Calculated properties

Crystal & Method & Remark & Reaction threshold energy from thermochemistry at 0 K [eV] \\
\hline
e + SF$_{5}$ → F + SF$_{4}$+ + 2e (dissociative ionization, gas phase) & CCSD(T)//ωB97X-D3(BJ) & not checked against measurements & 13.39 \\
the gas-phase dissociative ionization e⁻ + SiH2(nBu) → SiH(nBu) + H⁺ + 2 e⁻ & PBE0-D3(BJ)//ωB97X-D3(BJ) & not checked against measurements & 16.51 \\
the gas-phase ion-pair formation e⁻ + RhCl4 → RhCl3⁺ + Cl⁻ + e⁻ & r2SCAN-D4//ωB97X-D3(BJ) & not checked against measurements; a ground state's spin is unsure & 8.24 \\
SH⁻ formation from gaseous YCl$_{2}$(SH) by electron-induced ion-pair dissociation, leaving YCl$_{2}$⁺ & r2SCAN-D4//ωB97X-D3(BJ) & not checked against measurements & 8.32 \\
gas-phase dissociative ionization e⁻ + ZnCl(NMe2) → Zn(NMe2) + Cl⁺ + 2 e⁻ & CCSD(T)//ωB97X-D3(BJ) & not checked against measurements & 17.57 \\
dissociative ionization of gaseous Ir(SiH$_{3}$)(CO)$_{2}$ by electron impact to give Ir(CO)$_{2}$ + SiH$_{3}$⁺ + 2 e⁻ & r2SCAN-D4//ωB97X-D3(BJ) & not checked against measurements; includes a large, rough spin-orbit shift & 11.20 \\
gas-phase dissociative electron attachment e⁻ + BCl3(NMe3) → BCl2(NMe3)⁻ (as loosely held pieces) + Cl & ωB97M-V//ωB97X-D3(BJ) & not checked against measurements & 4.86 \\
the gas-phase ion-pair formation e⁻ + SiF2(NEtMe) → SiF2⁻ + NEtMe⁺ (rearranged) + e⁻ & r2SCAN-D4//ωB97X-D3(BJ) & not checked against measurements & 7.01 \\